Calculations on CsCuSe₄ [P2₁2₁2₁, #19] with r2SCAN+rVV10 yield a number of electrons in occupied 5p states per Cs atom of 6.0, a Cs 5p-band center vs. VBM (occupied states) of -8.27 eV, a number of electrons in occupied 3d states per Cu atom of 9.7, a Cu 3d-band center vs. VBM (occupied states) of -1.77 eV, a number of electrons in occupied 4p states per Se atom of 4.4 and a Se 4p-band center vs. VBM (occupied states) of -3.04 eV. With r2SCAN meta-GGA, we obtain for HfP2O7 [Pnnm] a number of electrons in occupied 5d states per Hf atom of 1.7, a Hf 5d-band center vs. VBM (occupied states) of -4.14 eV, a number of electrons in occupied 3p states per P atom of 1.0, a P 3p-band center vs. VBM (occupied states) of -5.50 eV, a number of electrons in occupied 2p states per O atom of 5.0 and an O 2p-band center vs. VBM (occupied states) of -2.94 eV. Calculations on Fe2PtAl [F-43m] with r2SCAN meta-GGA yield a number of electrons in occupied 3d states per Fe atom of 6.8, a Fe 3d-band center vs. EF (occupied states) of -2.50 eV, a number of electrons in occupied 5d states per Pt atom of 9.0, a Pt 5d-band center vs. EF (occupied states) of -4.46 eV, a number of electrons in occupied 3p states per Al atom of 2.6 and an Al 3p-band center vs. EF (occupied states) of -4.13 eV. With r2SCAN+rVV10, we obtain for C₁₅H₁₆O₂ [P2₁, #4] a number of electrons in occupied 2p states per C atom of 2.8, a C 2p-band center vs. VBM (occupied states) of -4.67 eV, a number of electrons in occupied 1s states per H atom of 0.7, a H 1s-band center vs. VBM (occupied states) of -5.14 eV, a number of electrons in occupied 2p states per O atom of 4.6 and an O 2p-band center vs. VBM (occupied states) of -3.90 eV. With r2SCAN+U, we obtain for Tl3Mg2CoF9 [P-3m1] a number of electrons in occupied 2p states per F atom of 5.7 and a F 2p-band center vs. VBM (occupied states) of -3.38 eV. With r2SCAN meta-GGA, we obtain for Ca₂Y₃Si₃O₁₃ [P6₃/m, #176] a number of electrons in occupied 4d states per Y atom of 1.1, an Y 4d-band center vs. VBM (occupied states) of -2.70 eV, a number of electrons in occupied 3p states per Si atom of 0.9, a Si 3p-band center vs. VBM (occupied states) of -3.68 eV, a number of electrons in occupied 2p states per O atom of 5.1 and an O 2p-band center vs. VBM (occupied states) of -2.12 eV. With r2SCAN meta-GGA, we obtain for Mg₂TaPt₉ [P4/mmm, #123] a number of electrons in occupied 5d states per Ta atom of 3.8, a Ta 5d-band center vs. EF (occupied states) of -4.04 eV, a number of electrons in occupied 5d states per Pt atom of 9.0 and a Pt 5d-band center vs. EF (occupied states) of -3.51 eV. With r2SCAN meta-GGA, we obtain for AgCoSe₂ [R3m, #160] a number of electrons in occupied 4d states per Ag atom of 9.8, an Ag 4d-band center vs. VBM (occupied states) of -4.19 eV, a number of electrons in occupied 3d states per Co atom of 7.7, a Co 3d-band center vs. VBM (occupied states) of -1.80 eV, a number of electrons in occupied 4p states per Se atom of 4.6 and a Se 4p-band center vs. VBM (occupied states) of -3.75 eV.